DFT results

| Crystal | Space group | Case | Theory | Result |
|---|---|---|---|---|
| AlCl3 | C2/m, no. 12 | (001)-plane biaxial strain: +0.75% | PBE+D3(BJ) | strain-induced change in total energy 0.724 meV per atom; ⟨σ∥⟩ (tension positive) 0.686 GPa |
| Ni2PtCo2 | R-3m, no. 166 | (0001)-plane biaxial strain: +1.6% | PET-OMat-S (machine-learned potential) | strain-induced change in total energy 8.164 meV per atom; ⟨σ∥⟩ (tension positive) 6.546 GPa |
| GeSiO4 | Cmmm, no. 65 | uniaxial strain ∥ [100]: +1% | vdW-DF-C09 | strain-induced change in total energy 1.266 meV per atom; tension-positive uniaxial stress 4.525 GPa |
| WCuO4 | P-1, no. 2 | uniaxial strain ∥ [010]: +1% | MACE-MPA-0 (machine-learned potential) | strain-induced change in total energy 0.483 meV per atom; tension-positive uniaxial stress 1.308 GPa |
| zinc-blende GaSb | F-43m | +2% biaxial strain in the (001) plane, other dimensions held | SevenNet-l3i5 (machine-learned potential) | strain-induced change in total energy 3.957 meV per atom; ⟨σ∥⟩ (tension positive) 1.042 GPa |
| GaAl3Sb4 | P-43m, no. 215 | (001)-plane biaxial strain: +1% | DFT-PBEsol | strain-induced change in total energy 1.461 meV per atom; ⟨σ∥⟩ (tension positive) 0.798 GPa |
| 1T-HfS2 | - | (0001)-plane biaxial strain: -3% | PET-MAD-S 1.6+D3(BJ) (machine-learned potential) | strain-induced change in total energy 22.33 meV per atom; ⟨σ∥⟩ (tension positive) -5.527 GPa |
| rhombohedral AlF3 | - | applied [1-100]–[11-20] shear of +0.75% | DFT (LDA) | strain-induced change in total energy 0.170 meV per atom; tangential stress 0.588 GPa |